Calculated properties

| crystal | case | functional | remark | result |
|---|---|---|---|---|
| Cu2O(100) with 5.6 bridging OH per nm² (a model of copper's native oxide) | reaction O-H* + MoCl5 → O-MoCl4* + HCl at a full inhibitor layer of ethanol (bound by EtOH + OH* → C2H5O* + H2O; 5.6 per nm²), less one molecule per cell,, 1.43 nm² cell | r2SCAN+rVV10 | an unconfirmed saddle | d(H–Cl) of the reacting pair at the TS 1.32 angstrom; d(Mo–O) of the reacting pair at the TS 1.96 angstrom; d(O–H) of the reacting pair at the TS 1.84 angstrom; d(Mo–Cl) of the reacting pair at the TS 2.73 angstrom |
| Ru(dmbd)(CO)3 adsorbed on Ru(0001) precovered with 7.5 O per nm² | 1.59 nm² cell, dmbd: 2,3-dimethylbutadiene | rev-vdW-DF2 | this method missed its lab check on clean surfaces; an adsorbed state may be short-lived | E_ads (negative if bound) -2.45 eV |
| the reaction NH2* + O* → NH* + OH* on Al/Ni-terminated NiAl(110) | - | rev-vdW-DF2 | this method missed its lab check; a lower minimum lies just before the saddle | transition-state energy relative to the separately adsorbed reactants 1.03 eV |
| amorphous Al₂O₃ on an amorphous InGaZnO₄ substrate | Al atom (bonded to 4 O at 1.75 to 1.80 Å; 3.2 Å from the defect's centre; 0.4 Å into the amorphous Al2O3 from the interface) at interstitial H (charge +1; 2.2 Å into the amorphous InGaZnO4 from the interface) in a stack | hybrid DFT (HSE06) | one small model of the interface; includes a wider rearrangement of the stack | IAO-derived net atomic charge q(Al) in the ground state 1.32 e |